C8H6Se2 (space group P2_1/c, #14), under 1 GPa by HSE06+BSE => EB of the lowest-lying direct exciton 0.745 eV, energy of the lowest optically active exciton 2.558 eV
C3H12AlN (space group R3m, #160) by HSE06+BSE => EB of the lowest-lying direct exciton 2.082 eV, energy of the lowest optically active exciton 4.737 eV, refractive index at 589 nm including excitonic effects 1.706
Xe (space group Im-3m, #229) by HSE06+BSE => EB of the lowest-lying direct exciton 1.585 eV, energy of the lowest optically active exciton 5.793 eV, refractive index at 589 nm including excitonic effects 1.596; vs experimental value: Xe (solid, Fm-3m): exciton binding energy = 1.02 eV (depends on the exciton model applied), refractive index = 1.443 (at 546.1 nm, solid at the triple point)
ordered Li4Sn0.5Ge0.5O4 (space group Amm2, #38), [010]–[001] shear strain: +4.5% by G0W0+BSE => EB of the lowest-lying direct exciton 1.046 eV, energy of the lowest optically active exciton 5.034 eV, lowest photon energy hν with α ≥ 10 μm⁻¹ 4.907 eV, reflectance R at λ = 589 nm 7.855 %, refractive index n (λ = 589 nm) 1.779
C6H2B2Cl2S4 (space group P-1, #2), under 2 GPa by G0W0+BSE => EB of the lowest-lying direct exciton 0.684 eV, energy of the lowest optically active exciton 3.904 eV, refractive index at 589 nm including excitonic effects 2.073
MgGeO3 (space group P2_1/m, #11), [010] axis strained uniaxially by +3% by HSE06+BSE => EB of the lowest-lying direct exciton 0.712 eV, energy of the lowest optically active exciton 4.341 eV, refractive index at 589 nm including excitonic effects 1.821; vs experimental value: unstrained MgGeO3 (phase not stated): refractive index = 1.759 (at 589 nm, greatest principal value)
C7H5P (space group Pc, #7), [010] axis strained uniaxially by +0.5% by HSE06+BSE (remark: doubtful: the cell may not be fully relaxed) => EB of the lowest-lying direct exciton 1.673 eV
TaHfScO6 (space group P-31c, #163) by HSE06+BSE => EB of the lowest-lying direct exciton 0.609 eV, energy of the lowest optically active exciton 4.798 eV, refractive index at 589 nm including excitonic effects 2.250